At the OFR2 level, Sr4Pb4S4TeSe3 (R3m) (remark: doubtful: it includes the strain energy of another functional's geometry) shows a ΔH_mix relative to SrPbSSe (R3m) and SrPbSTe (R3m) of 9.361 meV per atom.